{"compound": "Pca2_1 ZrO2 (111) slab in vacuum (5 cation layers)", "system": "bulk P along [001], NH3 surface density of 1 per 46 Å² on each of the two faces", "method": "r2SCAN+rVV10", "remark": "not checked against measurements", "mean bond length of NH3 bound to 1 cation (at the polarization's positive face) [Å]": 2.36, "mean Bader charge of NH3 bound to 1 cation (at the polarization's positive face) [e]": 0.06, "mean bond length of O bound to 2 cations (at the polarization's positive face) [Å]": 2.05, "mean Bader charge of O bound to 2 cations (at the polarization's positive face) [e]": -1.31, "mean bond length of O bound to 3 cations (at the polarization's positive face) [Å]": 2.14, "mean Bader charge of O bound to 3 cations (at the polarization's positive face) [e]": -1.34}